Task: estimate the an independent-particle absorption spectrum (r²SCAN+rVV10, shifted to HSE06's gap) result for In₃Ga₉O₁₇ (P6₃/mmc, hexagonal).
Answer: theoretical offset of the absorption edge above Eg 0.49 eV, birefringence at a wavelength of 589 nm 0.037 and 589 nm refractive index 1.99

Task: estimate the r²SCAN+rVV10 result for the (10-1) surface of (SF3)(BF4) (P21/m).
Answer: E_surf 0.11 J/m²

Task: estimate the r²SCAN+rVV10 result for the ZrSn₂Se₄(130) surface (Pbam, orthorhombic).
Answer: E_surf 0.23 J/m²

Q: What does PBEsol give for Hf₂TiTc (Fm-3m, cubic)?
A: The shear modulus is 45 GPa and the Young's modulus E is 123 GPa.

Q: What does r2SCAN give for Y2IrAlH12 (I-42d)?
A: The volume is 9.8 Å3/atom.

Q: What does r2SCAN give for AuCd-type MoIr?
A: The E_form is -0.34 eV/atom.

Task: estimate the HSE06+D3 result for InBS₂ (I4/mcm, tetragonal).
Answer: theoretical Eg 1.03 eV

Q: What does r2SCAN give for PaSn₂Ge (P4/mmm, tetragonal)?
A: The shear modulus is 40 GPa and the Young's modulus E is 104 GPa.

Q: What does r2SCAN give for GeSiO₄ (Cmmm, orthorhombic) (temperature: 300, grain: 20)?
A: The lattice contribution to the c-axis thermal conductivity at 300 K from Boltzmann transport theory at the r2SCAN level is 68.56 W/m-K.

Task: estimate the Boltzmann equation in r²SCAN+rVV10 result for Sn₆As₇P (C2, monoclinic) (temperature: 300).
Answer: directionally averaged lattice thermal conductivity κL at 300 K from the r2SCAN phonon BTE 6.98 W/m-K, 300 K lattice thermal conductivity (LTC) in the lowest-κ direction from r2SCAN Boltzmann transport calculations 6.60 W/m-K, ratio of κL in the most conductive direction to that in the least conductive at 300 K (Boltzmann transport, r²SCAN) 1.15, r2SCAN BTE mode-averaged phonon linewidth normalized by frequency at 300 K 0.50 % and relative coherence contribution to the lattice thermal conductivity at 300 K (BTE, r2SCAN) 2.00 %

Task: estimate the r2SCAN result for SrZrSb (P4/nmm, tetragonal).
Answer: volume 29.6 Å3/atom

Q: What does r2SCAN give for Ba₂HgS₃ (Pnma, orthorhombic)?
A: The K0 is 44 GPa.